First-principles data

Bi (No. 139) / r²SCAN+rVV10 / resistivity–mean free path product along the worst axis: 26.2 ×10⁻¹⁶ Ω m²